Simulation summary

At the r2SCAN+SOC level, a neutral Ca vacancy (14-fold site) in Ca5Ga2Al (Fmmm) (32-atom cell, from the pure elements) (remark: doubtful: it includes the strain energy of another functional's geometry) shows a defect formation energy of 1.48 eV.